Computed values

Calculations on Na2TlTaO4 [I-42m] with r²SCAN yield an energy separation between the two highest valence bands of 0.76 eV.

With r2SCAN+rVV10, we obtain for Cs6Au2BrCl3 [C2/m, no. 12] an energy separation between the two highest valence bands of 0.01 eV.

Calculations on Bi3PoCl7 [P3m1] with r2SCAN+rVV10 yield an energy separation between the two highest valence bands of 0.16 eV.

Calculations on RbAgCdSe2 [Cmme] with r2SCAN+rVV10 yield an energy separation between the two highest valence bands of 0.34 eV.

With r²SCAN, we obtain for LaSF [P63/mmc, no. 194] an energy separation between the two highest valence bands of 0.00 eV.

With r²SCAN, we obtain for KAgCrO4 [P21/m, no. 11] an energy separation between the two highest valence bands of 0.00 eV.

Calculations on Na3H2F [C2/c, no. 15] with r²SCAN yield an energy separation between the two highest valence bands of 0.15 eV.

Calculations on Ca3DyBi3 [Cc, no. 9] with r2SCAN+rVV10 yield an energy separation between the two highest valence bands of 0.00 eV.